Computed values

* 8H-zinc(II) sulfide: r2SCAN Zn root mean square displacement (1D RMSD) at 298 K 0.102 Å, S root mean square displacement (1D RMSD) at 298 K 0.090 Å
* triclinic LiBeBO₃ [P1̄], 300 K: r2SCAN lattice thermal conductivity κL of an individual 100 nm crystallite along the a axis 15 W/mK, lattice thermal conductivity along the b axis within a single 100 nm grain 16 W/mK, single-grain lattice thermal conductivity κl (c axis, 100 nm grain) 7.5 W/mK
* tetragonal MgAl₂GeN₄ [I4̄2m], 300 K: r2SCAN κph 92 W/mK, kL (no isotope scattering) 100 W/mK, phonon thermal conductivity for a grain size of 100 nm 34 W/mK, lattice thermal diffusivity 39 mm²/s, volumetric heat capacity at constant volume 2.40 MJ/(m³ K), specific-heat-weighted anharmonic phonon linewidth in percent of frequency 0.25
* K2BeO2 [P21/c], at 300 K: r2SCAN κph 1.0 W/mK, kL (no isotope scattering) 1.0 W/mK, phonon thermal conductivity for a grain size of 100 nm 0.96 W/mK, lattice thermal diffusivity 0.50 mm²/s, volumetric heat capacity at constant volume 2.02 MJ/(m³ K), specific-heat-weighted anharmonic phonon linewidth in percent of frequency 7.2
* MgMnGe2O6 [C2/c]: r2SCAN+U (remark: without LO-TO splitting) highest-frequency Γ mode without LO–TO splitting 845 1/cm
* CaSn2O5 [Cmcm]: r2SCAN average on-site force constant of Ca 191 N/m, average on-site force constant of Sn 390 N/m, average on-site force constant of O 209 N/m
* monoclinic CaNi(SO₄)₂ [C2/m]: r2SCAN+U (remark: has imaginary modes) most negative vibrational frequency of the lattice -64 1/cm, phonon cutoff frequency 1276 1/cm, highest zone-centre LO frequency 1276 1/cm
* trigonal Li₃GdP₂ [P3̄m1]: r2SCAN Li root mean square displacement (1D RMSD) at 298 K 0.125 Å, Gd root mean square displacement (1D RMSD) at 298 K 0.076 Å, P root mean square displacement (1D RMSD) at 298 K 0.080 Å
* tetragonal AgAuF₄ (silver tetrafluoroaurate) [I4/mcm]: r2SCAN root-mean-square displacement of silver along the c axis at 298 K 0.127 Å, rms thermal displacement of Ag atoms normal to the c axis at 298 K 0.123 Å, root-mean-square displacement of gold along the c axis at 298 K 0.110 Å, rms thermal displacement of Au atoms normal to the c axis at 298 K 0.104 Å, root-mean-square displacement of fluorine along the c axis at 298 K 0.143 Å, rms thermal displacement of F atoms normal to the c axis at 298 K 0.147 Å
* orthorhombic Ca₄Cu₃Zn [Pmm2]: r2SCAN resistivity ρ at 300 K 17 μΩ-cm
* chalcopyrite copper thiogallate [I4̄2d], holes: HSE06 + SOC thermoelectric power at 300 K and a carrier density of 1e+18 cm⁻³ 514 μV K⁻¹, thermoelectric power at 300 K and a carrier density of 1e+19 cm⁻³ 324 μV K⁻¹, thermoelectric power at 300 K and a carrier density of 1e+20 cm⁻³ 173 μV K⁻¹, thermoelectric power at 300 K and a carrier density of 1e+21 cm⁻³ 71 μV K⁻¹
* tetragonal Ga₂SbP [P4̄m2], holes: HSE06 + SOC thermoelectric power at 300 K and a carrier density of 1e+18 cm⁻³ 295 μV K⁻¹, thermoelectric power at 300 K and a carrier density of 1e+19 cm⁻³ 145 μV K⁻¹, thermoelectric power at 300 K and a carrier density of 1e+20 cm⁻³ 78 μV K⁻¹
* tetragonal zirconium oxide, holes: PBEsol on HSE06 bands + SOC (remark: The mobility isn't shown to be converged with the carriers' mesh of wavevectors; At their thermal speed the carriers would travel less than 0.5 nm between collisions, so transport in bands, which the calculation assumes, doesn't hold) effective density of states N_eff at 300 K 66 ×10¹⁹ per cm³, modelled thermopower at 300 K for a carrier density of 1 × 10¹⁸ cm⁻³ 750 μV K⁻¹, modeled maximum power factor at 300 K 15 μW/(cm K²), electronic dielectric constant 4.80, low-frequency dielectric constant ε(0) 68.5, ħω_max 95 meV
* monoclinic Tb₂OS₂ [P2₁/c], 300 K: r2SCAN κph 3.7 W/mK, kL (no isotope scattering) 3.7 W/mK, phonon thermal conductivity for a grain size of 100 nm 2.5 W/mK, lattice thermal diffusivity 2.0 mm²/s, volumetric heat capacity at constant volume 1.89 MJ/(m³ K), specific-heat-weighted anharmonic phonon linewidth in percent of frequency 1.5
* 3R-ZrCl2 [R3m], electrons: r2SCAN + SOC (remark: The undoped crystal's own electrons and holes change the coefficient by 10 μV/K or more up to 10¹⁹ per cm³ at 900 K, and the second set's often at heavier doping and lower temperature too. Those values hang on the gap, and on giving electrons and holes the same relaxation time. r2SCAN usually makes a gap too narrow. HSE06 gives these bands a gap of 1.36 eV) maximum power factor divided by relaxation time at 300 K 21 ×10¹⁰ W/(m K² s), maximum power factor divided by relaxation time at 600 K 46 ×10¹⁰ W/(m K² s), maximum power factor divided by relaxation time at 900 K 69 ×10¹⁰ W/(m K² s)
* monoclinic BaMnAlF₇ [C2/c], 300 K: r2SCAN+U κL along a 0.88 W/mK, lattice contribution to the b-axis thermal conductivity 0.98 W/mK, c-axis phonon thermal conductivity kph 1.1 W/mK
* tetragonal CoPdP [P4/nmm]: r2SCAN plasma frequency 2.5 eV, RMS Fermi speed 0.37 ×10⁶ m/s, density of states at the Fermi level for both spins 0.22 per eV per atom, λ 0.13, λtr 0.14, energy below which phonons contribute 50% of the transport coupling constant λtr 16 meV
* tetragonal AgMg₂AlSe₄ [I4̄2m], holes: HSE06 + SOC thermoelectric power at 300 K and a carrier density of 1e+18 cm⁻³ 721 μV K⁻¹, thermoelectric power at 300 K and a carrier density of 1e+19 cm⁻³ 523 μV K⁻¹, thermoelectric power at 300 K and a carrier density of 1e+20 cm⁻³ 328 μV K⁻¹, thermoelectric power at 300 K and a carrier density of 1e+21 cm⁻³ 144 μV K⁻¹
* hexagonal Pb₇Cl₂F₁₂ [P6̄]: r2SCAN calculated minimum direct band gap with spin-orbit coupling 4.28 eV
* monoclinic Sr₂VO₄ [P2₁/c]: r2SCAN+U phonon cutoff frequency 822 1/cm, highest zone-centre LO frequency 822 1/cm, average phonon frequency 300 1/cm, ΘD from the first moment of the phonon DOS 576 K, largest phonon band gap 190 1/cm, phonon zero-point energy EZP 55.9 meV/atom
* monoclinic Ba₂CaCuGa₂F₁₄ [C2/c]: r2SCAN and HSE06 wavenumber of the most intense infrared band 491 1/cm, intensity of the strongest IR band 470 km/mol, total infrared absorption intensity 4636 km/mol, maximum polar LO phonon wavenumber 588 1/cm
* tetragonal Ce₂CdO₂Se₂ [P4₂/nmc], 300 K: r2SCAN median speed of the phonons responsible for heat conduction along the easiest heat-flow direction 1.6 km s⁻¹, median phonon scattering time for heat-carrying modes in the direction of best heat conduction 8.8 ps
* trigonal La₆Al₂SiS₁₄ [P3]: r2SCAN calculated direct gap Eg^dir 2.56 eV
* tetragonal Cu₃AsSe₄ [I4̄2m]: r2SCAN phonon contribution to the Helmholtz free energy (T = 50 K) 25 meV/atom, phonon contribution to the Helmholtz free energy (T = 100 K) 20 meV/atom, phonon contribution to the Helmholtz free energy (T = 200 K) -3 meV/atom, phonon contribution to the Helmholtz free energy (T = 298 K) -37 meV/atom, phonon contribution to the Helmholtz free energy (T = 600 K) -186 meV/atom, phonon contribution to the Helmholtz free energy (T = 1000 K) -443 meV/atom